DFT results

r2SCAN meta-GGA run on TiAlN2 (I4_1/amd), iodine at an interstitial site, another low site, I takes a site of N and pushes that atom out, I next to 3 Al and 3 Ti and 11 N, host N displaced off the lattice sites, 0.10 Å from the nearest ideal N site (remark: not checked against measurements; the small cell strains the interstitial, raising its energy) finished: relative energy (above r2SCAN's most stable site, which has I next to 3 Al and 3 Ti and 11 N, host N displaced off the lattice sites; without zero-point energy) = 0.17 eV